- Fe₂Pt₂Cu [C2/m]: DFT (r2SCAN) Fermi-level DOS including spin-orbit effects 0.49 per eV per atom, E_coh (SOC) 4.89 eV atom⁻¹
- Ni₆PdPt₃ [P2₁/m]: DFT (r2SCAN) Fermi-level DOS including spin-orbit effects 0.93 per eV per atom